N on O's site near the interface of amorphous Al2O3 on ZnO(11-20), 2.3 Å into the ZnO from interface 1 by HISS (remark: one site in one model; a metastable level in HSE06; the same calculation in HSE06 missed its lab check) => +2/+1 CTL relative to the ZnO VBM 2.31 eV, +1/0 CTL relative to the ZnO VBM 1.40 eV